Calculated properties

r2SCAN predicts that niobium carbide (No. 187) has a lattice parameter a of 3.059 Å, a cell parameter along the c axis of 2.863 Å, a ρ of 7.508 g/cm^3, an average distance from each atom to its closest neighbor of 2.274 Å and a mean separation ⟨d⟩ between niobium and its 6 closest neighbors of 2.274 Å. Experiment gives NbC (cubic, Fm-3m) a density of 7.82 g/cm³ (theoretical (fully dense)). r2SCAN gives ordered Sn0.375Ge0.625 (No. 8) a lattice parameter a of 15.80 Å, a cell length b of 4.242 Å and a cell parameter along the c axis of 7.347 Å.